Computed values

When MgCu2SiS2Se2 (C2) is calculated with WC, the conduction-band effective mass is 0.17 mₑ. When As4 Ga3 In3 Sb2 (Cm, #8) is calculated with HSE06, the conduction-band effective mass is 0.03 mₑ. When Cd2 Hg1 S4 Zn1 (P-4m2, #115) is calculated with PBEsol, the conduction-band effective mass is 0.09 mₑ. When Bi3 Ir4 P4 Sb1 (P1, #1) is calculated with HSE06, the conduction-band effective mass is 0.37 mₑ. When Cd4ZnSeTe4 (R3m) is calculated with AM05, the conduction-band effective mass is 0.06 mₑ. When As2 Mg1 Zn2 (P-3m1, #164) is calculated with HSE06, the conduction-band effective mass is 0.17 mₑ. We ran r2SCAN+rVV10 on CdMg2Zn2S2Te3 (Cm) and found that its conduction-band effective mass is 0.18 mₑ. We ran PBEsol on S1 Se1 Te4 Zn6 (I222, #23) and found that its conduction-band effective mass is 0.06 mₑ. We ran vdW-DF2 on I3 Mg3 P1 (Pm, #6) and found that its conduction-band effective mass is 0.23 mₑ. When Bi2Br4ICl (Cm) is calculated with r2SCAN+rVV10, the conduction-band effective mass is 0.68 mₑ. We ran SCAN+rVV10 on As1 Br4 Sb3 Te4 (Cm, #8) and found that its conduction-band effective mass is 0.38 mₑ. When MgHg2TeSSe (P21) is calculated with WC, the conduction-band effective mass is 0.07 mₑ.